DFT results

Ni2DyP2(101) surface [I4/mmm, No. 139], terminated by P over Ni
functional: r²SCAN
tensile surface stress averaged over directions: 1.4 N/m

WC-type ZrSe [P-6m2], (0001) surface, ending in half a plane of Se over Zr
functional: r²SCAN
tensile surface stress averaged over directions: 2.1 N/m

Zn2CaAs2(10-11) surface [P-3m1, No. 164], terminated by Zn over As
functional: r²SCAN
tensile surface stress averaged over directions: 0.5 N/m

Pd4BaB(100) surface [Pnma, No. 62], terminated by Pd over PdB
functional: r²SCAN
tensile surface stress averaged over directions: 1.2 N/m

Rb2BiMoO8P(001) surface [Ibca, No. 73], terminated by 2 O over Mo
functional: r²SCAN
tensile surface stress averaged over directions: 0.1 N/m

La3Si3Cl2(51-2) surface [C2/m, No. 12], terminated by Cl (out of SiCl) over Si (out of SiCl) and La2Si2Cl
functional: r2SCAN+rVV10
tensile surface stress averaged over directions: 0.8 N/m

Pd6Ca2Ge(110) surface [C2/m, No. 12], terminated by Pd over Ca
functional: r²SCAN
tensile surface stress averaged over directions: 1.0 N/m

InTeSe3(100) surface [P2_1/m, No. 11], terminated by Se over Te, Se and In
functional: r2SCAN+rVV10
tensile surface stress averaged over directions: -0.1 N/m

SnAgMg2(102) surface [P4/mmm, No. 123], terminated by Mg over AgSn
functional: r²SCAN
tensile surface stress averaged over directions: 1.7 N/m

SnGe7(100) surface [P-43m, No. 215], terminated by half a layer of SnGe over 2 Ge
functional: r²SCAN
tensile surface stress averaged over directions: 1.4 N/m

VSmO3(001) surface [Pnma, No. 62], terminated by 2 O over O
functional: r2SCAN+U
remark: 4f levels left out
tensile surface stress averaged over directions: 1.0 N/m

Al2Ni4Y3(100) surface [C2/m, No. 12], terminated by half a layer of Y over Ni
functional: r²SCAN
tensile surface stress averaged over directions: 0.7 N/m